hydroxylated (101) face of α-cristobalite SiO2 with 4.9 OH nm⁻² present as single silanols, band of the O-H stretch of weakly hydrogen-bonded OH bonded to Si (the 3rd highest in wavenumber of 3 such; one mode per cell) at the reacting site after the step Hf-O-H* + ZrCl4 → Hf-O-ZrCl3* + HCl (earlier: HfCl4 binds at O-H and loses Cl as HCl, then H2O replaces the grafted group's Cl with OH, releasing HCl (three times)), 1.6 nm² cell / DFT-PBEsol (remark: the product may have lower forms) / bond length averaged over the stretching bonds 0.988 Å
atomic Cl adsorbed on Si-terminated CoSi2(111) precovered with 1.3 iPr-amd per nm², 1.49 nm² cell, iPr-amd: N,N'-diisopropylacetamidinate / rev-vdW-DF2 (remark: this method missed its lab check on clean surfaces; the clean surface's cell may differ in width) / ΔE_ads relative to the clean surface (positive = weaker adsorption) -0.17 eV